EuSc₂PtSi₃ (#62) / PBE+U / lattice parameter along the a axis 12.03 Å / lattice parameter b 4.109 Å / unit-cell edge length c 10.77 Å
Co2Cu (I4/mcm) / PBEsol / lattice parameter along the a axis 5.525 Å / unit-cell edge length c 4.487 Å / ρ_calc 8.796 g cm⁻³ / mean nearest-neighbour distance 2.228 Å
TaNb2AsO10 (Pm), at 8 GPa / r2SCAN / lattice parameter along the a axis 3.830 Å / lattice parameter b 3.711 Å / unit-cell edge length c 12.55 Å / ρ_calc 5.602 g cm⁻³ / mean nearest-neighbour distance 1.824 Å / shortest Ta–neighbor distance in the first coordination shell 1.871 Å
Ni₆BSi₂ (#189) / PBEsol / lattice parameter along the a axis 6.082 Å / unit-cell edge length c 2.811 Å / ρ_calc 7.730 g cm⁻³ / mean nearest-neighbour distance 2.214 Å [experiment: a = 6.105, c = 2.895 Å (Fe2P type)]